Computed values

A bromine substitutional on oxygen (Br_O) in MgAl2O4 (magnesium aluminate) in #35 was studied in a hydrogen-like model (on r2SCAN's band mass) (remark: a hydrogen-like estimate), where its bromine donor binding energy below the conduction band edge with the HSE06 hybrid functional equals 0.08 eV and its deepest defect level from the nearest band edge (HSE06) equals 0.08 eV.

Within a hydrogen-like model (on r2SCAN's band mass), a bromine substitutional on oxygen (Br_O) in ZnMg4O5 in #2 (remark: a hydrogen-like estimate) is found to have a bromine donor binding energy below the conduction band edge with the HSE06 hybrid functional of 0.04 eV and a deepest defect level from the nearest band edge (HSE06) of 0.04 eV.